amorphous indium gallium zinc oxide with an atomic ratio of In:Ga:Zn = 2:1:2, non-defective cell, melt-quench realization 5 by r²SCAN ΔSCF (remark: such values missed their lab check; a learned potential made the glass) → mean O 1s − In 3d core-level binding energy difference minus that of crystalline In2O3 0.08 eV, Δ[EB(O 1s) − EB(Ga 2p)] (mean binding energies, relative to crystalline β-Ga2O3) -0.36 eV, mean O 1s − Zn 2p core-level binding energy difference minus that of crystalline ZnO -0.38 eV
α-Al2O3 (R-3c), Ga on Al's site next to Ga on Al's site, charge +1, spin 1/2, about C1 symmetry, nucleus: Ga with 5 O at 1.84 to 2.04 Å, part of the defect, 2.39 Å from the atom with the most spin by DD-PBE0 on HSE06 geometries (remark: the isotropic part lacks core polarization) → ⁶⁹Ga isotropic hyperfine coupling -61.1 MHz, b(⁶⁹Ga) (axial hf term, A∥ = a + 2b) 1.81 MHz
BP (F-43m) with a substitutional silicon concentration of 1.3×10²¹ cm⁻³ (3.12% of the phosphorus sublattice), neutral dopants arranged periodically, fixed undoped r2SCAN cell, without spin-orbit interaction by LAK on r²SCAN geometries (remark: not checked against measurements) → Fermi level position below the valence band maximum of the undoped host at the same hole concentration with a jellium background 0.359 eV
triclinic Ge4Se3S (P-1, no. 2), P_Se, atomically ordered alloy, substitution at the 2i Wyckoff site, 3 neighbouring Ge atoms, average site–Ge distance 2.56 Å by DFT-HSE06 (remark: a charge may not be stable; not checked against measurements) → (+1/-1) CTL above the VBM 0.07 eV, (+1/-1) CTL below the CBM 1.40 eV
rutile SnO2 (P42/mnm), Os on Sn's site, net spin 2 μB at charge +2 and 3 μB at charge +1, in a metastable form at charge +2 by DFT-r2SCAN (remark: a lower electronic state was found; such barriers missed their lab check, and real ones can be far lower) → height of the crossing point above the initial-state minimum in the configuration coordinate diagram, electron capture at q = +2 0.19 eV, Marcus barrier for electron capture in charge state +2 0.23 eV, Eb,p (classical, CC diagram, q = +1 before capture) 0.06 eV, ΔEb for h⁺ capture (Marcus), initial charge state +1 0.06 eV
a-GaZnO (Ga:Zn = 1:1), O atom (neighbours Ga at 1.84 Å (which has 4 O), Ga at 1.92 Å (4 O), Zn at 1.98 Å (3 O); 2.45 Å from the defect) at an O vacancy holding one H (charge +1; as H on metal; the missing O was bonded to 1 Ga and 3 Zn; nearest metals Zn at 1.9 Å, Zn at 1.9 Å, Ga at 2.0 Å, Zn at 2.4 Å and Zn at 3.7 Å) by DFT-r2SCAN (remark: not checked against measurements; a learned potential made the glass; without the cell's charged background, about 0.2 eV higher per unit of positive charge; with the core hole its sign may differ) → initial-state O 1s core-level shift (CLS) from the mean O binding energy in the defect-free film 0.15 eV, defect-induced initial-state shift in the O 1s binding energy of the same atom 0.67 eV
cubic Co (cobalt) (Fm-3m, no. 225), Mn_Co–F_Co pair (with F off-center), separated by 3.76 Å, their lattice sites by 4.30 Å, 2 host atoms adjacent to both, 4 Co around F, 108-site supercell by PBEsol on rescaled r²SCAN geometries (remark: the same calculation in r2SCAN missed its lab check on indium's pairs in Cu and Ag; may include binding to the vacancy beside F) → E_bind (> 0 attractive, < 0 repulsive) 0.008 eV
hydroxylated monoclinic HfO2 (001) facet with 7.6 μ-OH groups per nm², O atom (bonded to Mo; accepting an H bond from O) of intact adsorbed MoO2Cl2, at a coverage of 0.95/nm² by PBEsol ΔSCF on r²SCAN+rVV10 geometries (remark: its lab check passed, but had no case like this) → binding energy Eb of the oxygen 1s level with respect to the vacuum level of the surface without adsorbates (calibrated to one measured line) 536.56 eV, O 1s binding energy shift relative to the substrate peak 1.16 eV
α-cristobalite SiO2(101) with 4.9 single silanols per nm², loss peak (mostly the O-H stretch of hydrogen-bonded OH bonded to La and Si; the higher in wavenumber of 2 such) in the infrared difference spectrum (after less before, reacting groups only, field normal to the surface, 20 cm-1 line width) of the step La-O-H* + Hf(NMe2)4 → La-O-Hf(NMe2)3* + HNMe2 (earlier: LaCp3 binds at O-H and loses Cp as CpH, then H2O replaces the grafted group's Cp with OH, releasing CpH (twice)), 1.6 nm² cell by r²SCAN+rVV10 (remark: such values missed their lab check in r2SCAN+rVV10; other bonds also changed, which the equation doesn't show; the product may have lower forms) → harmonic vibrational wavenumber ν̃ 3297 1/cm
bilayer heterojunction with a HfS2 top layer and a polar CuGaP2Se6 bottom layer, cells: √3×√3 on 1×1, rotation: 30°, strained to fit: polar layer, its dipole: away from HfS2, its contact side: without Cu by optB86b-vdW (remark: not checked against measurements; rough, as the gap is nearly or fully closed; the polarity is only the starting one, as the polar layer doesn't keep both; sensitive to the choice of valence shells) → energy per unit area required to separate the layers 23.24 meV/Å^2, vdW gap d_vdW (atomic plane to atomic plane) 3.070 Å
gas-phase reaction ZnCl2 + CH3CH(CH3)OH → Zn(CH3CH(CH3)O)Cl + HCl by PW6B95-D3(BJ)//ωB97X-D3(BJ) → enthalpy of reaction at 298 K 86.2 kJ mol⁻¹
O interstitial near the amorphous Al2O3/amorphous SiO2 interface, within amorphous Al2O3, 0.9 Å off interface 2, attached to 4 Al in charge state q = +2, to 4 Al in charge state q = -2 by TASK (remark: one site in one model; one charge is only metastable; the glass itself may hold the carrier; the defect moves or rebonds away from this site; not converged with the cell's size; an unsure charge correction; the same calculation in HSE06 missed its lab check) → thermodynamic charge-state transition energy (+2/+1) measured from the valence band top of amorphous Al2O3 -0.95 eV
W(110)/a-HfO2/W(110) (+6.2 O/nm²), O atom (bonded to 4 Hf at 2.11 to 2.32 Å; 2.5 Å from the defect's centre; 3.5 Å into the amorphous HfO2 from the electrode's outer plane) at H on O's site (1.3 Å outside the electrode's outer plane) in a stack by r²SCAN ΔSCF (remark: atoms' shifts narrowly missed their lab check; one small model of the interface; the stack has a lower, rebuilt form; the oxide's binding energies are probably too high) → O 1s core-electron binding energy (CEBE) from the Fermi level, with one-line calibration to experiment 531.24 eV
freestanding (111)-oriented ZrO2 thin film 6 cation layers thick, cut from the ferroelectric orthorhombic Pca2_1 phase, polar axis c, 1 OH⁻ on the positive face and 1 H⁺ on the negative face, with 2 La for Zr and 1 O vacancy per 46 Å² cell, dopants in the outermost cation layer at the positive face by LDA on r²SCAN+rVV10 geometries (remark: the same calculation in r2SCAN+rVV10 missed its lab check; the doped film is only metastable with the dopants in the middle) → seg. energy w.r.t. mid-film (negative means favorable) -1.421 eV per La
a free-standing (110) film of 6 cation layers cut from rutile (P42/mnm) TiO2, 2×1 cell, bare, doped with 2 Sc for Ti and 1 O vacancy per 38 Å² cell, dopants in the middle layers by one-shot HSE06 on r²SCAN+rVV10 orbitals and geometries (remark: not checked against measurements; the k-mesh can miss a band edge) → E_vac − E_VBM at the surface with the higher E_vac 8.25 eV, lower of the two faces' vacuum levels minus the valence band edge energy 8.14 eV
hexagonal Ta2AlC (P6_3/mmc, no. 194), vacancy-mediated migration of K, Al-site substitutional–vacancy pair, vacancy also on the Al site by optB86b-vdW on r²SCAN geometries (remark: not checked against measurements; activation energies built on it missed their lab check) → in-plane migration barrier, (001) plane 0.95 eV, peak energy of the highest impurity–vacancy exchange step, measured from the most strongly bound impurity–vacancy pair 0.95 eV
Al-doped 180° (100) domain wall (Al on the Zr site) in the polar orthorhombic Pca2_1 phase of ZrO2, wall without tetragonal-mode reversal or polar-layer shift, moving with O kept inside its cation tetrahedron, one q = -1 defect per 51 Å² of wall, located at (0, 0, 0) in the non-polar parent cell by PBEsol on r²SCAN+rVV10 geometries (remark: not checked against measurements; depends on the cell's width) → total barrier to moving the same area of domain wall with no defect present 0.198 eV
amorphous indium gallium zinc oxide with an atomic ratio of In:Ga:Zn = 3:2:1, O atom (neighbours Ga at 1.82 Å (which has 4 O), Ga at 1.89 Å (4 O), In at 2.08 Å (5 O); 3.35 Å from the defect) at an O vacancy holding one H (charge +1; as H on metal; the missing O was bonded to 1 In and 2 Ga; nearest metals Ga at 1.7 Å, Ga at 2.1 Å, In at 2.5 Å, Ga at 3.0 Å and Zn at 3.6 Å) by LAK ΔSCF on r²SCAN geometries (remark: not checked against measurements; a learned potential made the glass; without the cell's charged background, about 0.2 eV higher per unit of positive charge) → O 1s BE shift vs. mean O BE of the defect-free film 0.19 eV
wurtzite GaN with 16.7% Mg and 16.7% Hf on the cation sublattice, (0001) film, -2% biaxial strain, Ga32Mg8Hf8N48 SQS cell, homogeneous polarization switching via the h-BN-like structure by r²SCAN+rVV10 → average anion displacement relative to the cations 1.317 Å, average effective charge carried by an anion during switching -2.93 e
TaI5(ads) on TaSi2(10-12) (Si-term., 6.5 CH3/nm² preadsorbed), 1.53 nm² of surface per periodic cell by rev-vdW-DF2 (remark: the surface itself rearranges; an adsorbed state may be short-lived) → net atoms-in-molecules (AIM) charge of the adsorbate -0.35 e, work function shift upon adsorption 0.75 eV, highest-frequency harmonic mode of the adsorbate 213 1/cm
hydroxylated bixbyite In2O3(111), with 3.4 bridging OH per nm², reaction O-H* + InMe2(dmp) → O-InMe(dmp)* + CH4 (first ligand exchange; dmp = 3-dimethylaminopropyl), 1.78 nm² cell by r²SCAN+rVV10 → Bader atomic charge Q(H) of the reacting atom in the transition-state structure 0.44 e, Bader atomic charge Q(In) of the reacting atom in the transition-state structure 1.38 e, Bader atomic charge Q(C) of the reacting atom in the transition-state structure -0.42 e
zinc blende ZnO with Ce on 4.17% of the cation sites and compensating vacancies on 4.17% of the cation sites, stress-free, one quasi-random Zn44Ce2O48 cell by DFT-r2SCAN (remark: not checked against measurements) → a-axis lattice parameter 4.557 Å
Al(CH3)Cl* → Al(CH3)* + Cl* on η2-CuAl(001) (Al/Cu-terminated, axis convention b < c < a) by harmonic transition-state theory on RPBE//rev-vdW-DF2 → log10 kf(200 °C) in s⁻¹ 7.2, log10 kf(300 °C) in s⁻¹ 8.2, log10 kf(400 °C) in s⁻¹ 8.8, 300 °C reverse rate constant per site at unit coverages, log10(k/s⁻¹) 7.0
Al/Nb co-substituted Pca2₁ HfO2 (Al on 6.25% of cation sites, Nb on 6.25% of cation sites), in-plane cell vectors of the polar phase's (001) plane scaled by -2% biaxial strain, own orientation of lowest energy, one special quasi-random Hf28Al2Nb2O64 cell by DFT-PBEsol (remark: not checked against measurements) → ΔE vs. polar Pca21 film -14.3 meV per formula unit
bare θ-TaN(0001), ending in Ta, surface Ta atom (bonded to 3 N, and to F of the adsorbate; 0.1 Å above the adsorbate-free surface's top heavy atom; one of 5 alike) beside reacted MoF6 (split into F4Mo (on Ta) and 2 × F (on Ta)), at a coverage of 1.12/nm² by RPBE ΔSCF on r²SCAN+rVV10 geometries (remark: its lab check passed, but had no case like this; the surface is metastable, as it has a lower form; its calibration, in a metal, may not carry over; other products may be lower) → EB(Ta 4f7/2) (EF = 0, calibrated to one experimental line) 23.02 eV
the gas-phase dissociative electron attachment e⁻ + Nb(CF3)Cl4 → Nb(CF3)Cl3 + Cl⁻ by ωB97M-V//ωB97X-D3(BJ) (remark: not checked against measurements) → thermochemical reaction threshold ΔE(0 K) -0.62 eV
reaction HCOOH* + F* → HCOO* + HF* on Mo(321) precovered with 10.8 F per nm², 1.11 nm² of surface per periodic cell by r²SCAN+rVV10//rev-vdW-DF2 (remark: the same calculation in rev-vdW-DF2 missed its lab check on clean surfaces' barriers; it binds differently on the clean surface) → change in transition-state energy from the clean surface, with both energies relative to the gas 2.31 eV
p(2×2)-reconstructed clean Si(100) with buckled dimers, one impact of a neutral 75 eV Ar atom, incidence 0° from the normal, target 0.1 Å from the centre of the widest open gap between the top atoms, straight path 2.00 Å from Si located 1.4 Å below the top and 0.10 Å from Si located 2.7 Å below the top, T_slab = 0 K by r²SCAN molecular dynamics (remark: the slab is thin for this impact; one trajectory, not a mean) → max. Ar depth relative to the highest host atom (positive below, negative above) 4.20 Å
solid Hf(C8H13O3)4 (C8H13O3 has SMILES CC([O-])=CC(=O)OC(C)(C)C), molecular crystal, space group I41/a, Z = 2 in the primitive cell, hypothetical structure based on the Zr analogue by r²SCAN+rVV10//rev-vdW-DF2 (remark: the same calculation in rev-vdW-DF2 missed its lab check on differences between like compounds; melting and decomposition are ignored; a very soft mode may overstate the entropy and pressure) → decadic logarithm of the saturation pressure p_sat in Pa at 25 °C -14.0, decadic logarithm of the saturation pressure p_sat in Pa at 200 °C -0.9, decadic logarithm of the saturation pressure p_sat in Pa at 250 °C 1.2, decadic logarithm of the saturation pressure p_sat in Pa at 300 °C 2.9
a shorted capacitor of polar (Pca21) HfO2 (111) between Ru(0001) electrodes, 6 cation planes thick, hcp Ru strained to fit the film, abrupt single-domain model, polarization counted from cubic fluorite, with 1/2 H added for each outermost cation at its top interface, at the bottom electrode by PBEsol with a finer k-mesh on r²SCAN+rVV10 geometries (remark: the same calculation in r2SCAN+rVV10 missed its lab check; includes any change in the interface's bonding) → ΔΦB for electrons (P away from electrode − P toward electrode) -0.20 eV
H-covered 3C-SiC(001)-2×1, neutral S atom on C's site, 1.52 nm² cell by HSE06-D3(BJ)//r²SCAN+rVV10 (remark: r2SCAN+rVV10 missed its lab check; its electronic state is in doubt) → E_seg, L8 → L2 (negative if favorable) -0.19 eV, segregation energy from the eighth atomic layer to the fourth atomic layer (between the dimer rows) (negative if favourable) 0.00 eV, segregation energy from the eighth atomic layer to the fourth atomic layer (under a dimer row) (negative if favourable) 0.55 eV, E_seg, L8 → L6 (negative if favorable) 0.14 eV
adsorbed Bi cluster of size n = 4 on an isolated MoS2 monolayer with a 1/16 fraction of S vacancies in its top S plane, lowest-energy geometry found, no chemical reaction with the support by rev-vdW-DF2 (remark: the same calculation in r2SCAN+rVV10 missed its lab check) → Eb/n relative to isolated gas-phase atoms (positive = bound) 2.55 eV